First-principles data

RPBE at r2SCAN's lattice gives lithium substituting for zinc next to indium substituting for zinc in cubic ZnSe (charge state 0, Cs symmetry) a mean distance from Li to 4 Se neighbours (for the defect's Li, 64-site cell, one k-point) of 2.424 Å.